formula & symmetry & functional & remark & result \\
\hline
Na$_{2}$RhO$_{2}$F & P$\bar{3}$m1, no. 164 & PBEsol & doubtful & hole conductivity effective mass (directional harmonic mean) 8.554 m₀ \\
Cd2HgZn2S5 & R3m & r2SCAN & - & hole conductivity effective mass (directional harmonic mean) 0.445 m₀ \\
Si$_{3}$Ge$_{2}$Sn & I$\bar{4}$m2, no. 119 & r2SCAN & - & hole conductivity effective mass (directional harmonic mean) 0.141 m₀ \\
Li$_{2}$LuBiTe$_{4}$ & P2/m, no. 10 & SCAN & - & hole conductivity effective mass (directional harmonic mean) 0.266 m₀ \\
Ba$_{3}$O$_{2}$S & P$\bar{3}$m1, no. 164 & LDA & - & hole conductivity effective mass (directional harmonic mean) 0.866 m₀ \\
CaGa2As2O7 & R32 & r2SCAN & doubtful & hole conductivity effective mass (directional harmonic mean) 3.146 m₀ \\
lithium tetrafluoroaurate & I4/mcm, no. 140 & PBEsol & - & hole conductivity effective mass (directional harmonic mean) 1.953 m₀ \\
Be$_{3}$Cd$_{3}$SeTe$_{5}$ & P3m1, no. 156 & vdW-DF2 & - & hole conductivity effective mass (directional harmonic mean) 0.249 m₀ \\
CsYBiH & P3m1, no. 156 & HSE06 & doubtful & hole conductivity effective mass (directional harmonic mean) 3.630 m₀ \\
Mg$_{2}$Zn$_{3}$S$_{2}$Te$_{3}$ & R3m, no. 160 & PBEsol & - & hole conductivity effective mass (directional harmonic mean) 0.269 m₀; G$_{H}$ 19.50 GPa; E$_{Hill}$ 51.81 GPa; single-crystal elastic constant C11 81.69 GPa; single-crystal elastic constant C12 35.89 GPa \\
Mg$_{6}$ZrTe$_{8}$ & Fm$\bar{3}$m, no. 225 & r2SCAN & - & hole conductivity effective mass (directional harmonic mean) 0.355 m₀ \\
RbCl2F & P4/mmm & LDA & doubtful & hole conductivity effective mass (directional harmonic mean) 1.965 m₀ \\
Cs$_{2}$SrMnBr$_{6}$ & Fm$\bar{3}$m, no. 225 & MS0 & - & hole conductivity effective mass (directional harmonic mean) 1.053 m₀; largest atomic spin magnetic moment 4.555 μ_B \\
Li2GaAlSe4 & I-42m & r2SCAN+D4+SOC & - & hole conductivity effective mass (directional harmonic mean) 0.559 m₀ \\
LiBa$_{2}$AgSb$_{2}$ & P$\bar{6}$m2, no. 187 & LDA & doubtful: the gap is so narrow that the bands may be inverted & hole conductivity effective mass (directional harmonic mean) 0.100 m₀ \\
strontium pyrovanadate & C2/m, no. 12 & vdW-DF-C09 & - & hole conductivity effective mass (directional harmonic mean) 2.734 m₀ \\
BaSrI$_{3}$Cl & R3m, no. 160 & r2SCAN & - & hole conductivity effective mass (directional harmonic mean) 0.996 m₀; maximum phonon frequency at Γ (simulation cell) 133.5 cm-1 \\
YInSi2O7 & C2 & LDA & - & hole conductivity effective mass (directional harmonic mean) 2.260 m₀; ΔE$_{mix}$ vs. C2/m In$_{2}$Si$_{2}$O$_{7}$ and C2/m Y$_{2}$Si$_{2}$O$_{7}$ 5.322 meV atom⁻¹ \\
ZnTlAlSe3Te & P1 & WC & - & hole conductivity effective mass (directional harmonic mean) 0.172 m₀ \\
Cs$_{2}$Ga$_{2}$As$_{2}$O & C2/m, no. 12 & r2SCAN & doubtful & hole conductivity effective mass (directional harmonic mean) 1.605 m₀ \\
Rb$_{4}$SSe & P4/mmm, no. 123 & PBEsol & doubtful & hole conductivity effective mass (directional harmonic mean) 2.590 m₀ \\
K2TlAsCl6 & R3 & optB88-vdW & - & hole conductivity effective mass (directional harmonic mean) 0.429 m₀ \\
K$_{2}$YInO$_{4}$ & P2/m, no. 10 & PBEsol & doubtful & hole conductivity effective mass (directional harmonic mean) 1.231 m₀ \\
HgZn$_{2}$SeTe$_{2}$ & Imm2, no. 44 & PBEsol & - & hole conductivity effective mass (directional harmonic mean) 0.086 m₀; G$_{H}$ 21.14 GPa; E$_{Hill}$ 55.72 GPa; Poisson's ratio (Hill) 0.318; longitudinal wave speed c$_{L}$ in a polycrystal 3.469 km s⁻¹ \\